{"compound": "YWN3", "space_group": "R3c", "system": "-3% uniaxial strain along [11-20]", "method": "DD-PBE0+SOC", "calculated direct band gap [eV]": 1.976}
{"compound": "PbCdSe2", "space_group": "Pmc21, orthorhombic", "method": "HSE06", "calculated direct band gap [eV]": 2.418, "directional harmonic mean hole mass ⟨1/mh*⟩⁻¹ [m_0]": 0.586}